Computed values

When interstitial H near the interface of amorphous HfO2 on amorphous In3GaZn2O8 (3.0 Å into the amorphous In3GaZn2O8 from interface 1, bonded to 1 O at charge +1, bonded to 2 O at charge -1, Fermi level at the VBM of amorphous In3GaZn2O8, against H2 molecules) is calculated with r2SCAN meta-GGA (remark: one site in one model; the H stays a proton, with its electrons on the stack's own atoms; its depth differs with its charge; not checked against measurements), the formation energy of the defect with charge q = -1 is 2.47 eV. We ran r2SCAN+rVV10 on H2O adsorbed on a full inhibitor layer of pyrrole (bound by pyrrole + OH* → C4H4N* + H2O; 3.3 per nm²) on amorphous HfO$_2$ with 6.7×10¹⁴ OH/cm² (1.19 nm² cell) (remark: one patch of a glass that a learned potential made) and found that its nearest-neighbor distance from the molecule's O to surface Hf is 2.38 angstrom and its Bader net charge of the adsorbate is 0.00 e. We ran ωB97M-V//ωB97X-D3(BJ) on gaseous Ti(OEt) (name: ethoxotitanium) and found that its Ti 4s component of the MO hosting the attached electron after geometry relaxation of the anion is 78 %, its fraction of the excess-electron orbital not spanned by the occupied free-atom shells at the anion equilibrium geometry is 17 % and its r.m.s. radius of the attached electron's orbital in the geometry-optimised anion is 2.7 angstrom. We ran optB88-vdW//rev-vdW-DF2 on the reaction SiHI* → SiH* + I* on Ni/Si-terminated NiSi(010) (axes b < a < c) (remark: not checked against measurements) and found that its reaction energy at infinite separation of the adsorbed species is -0.28 eV.